DFT results

LAK on r2SCAN geometries run on a-InGaZnO4 model prepared by cooling at 3 K/ps, O atom (bonded to 1 In and 2 Ga; 3.52 Å from the defect) at an O vacancy holding one H (charge -1; as H on metal; the missing O was bonded to 2 In and 1 Zn; nearest metals Zn at 1.4 Å, Ga at 1.5 Å, In at 2.4 Å, Zn at 2.9 Å and Zn at 3.5 Å) (remark: such values missed their lab check; a learned potential made the glass; metals trap two of the electrons, and in HSE06 such forms are almost never as stable as charge +1) finished: C_Q (e²qQ/h) of ¹⁷O = 5.48 MHz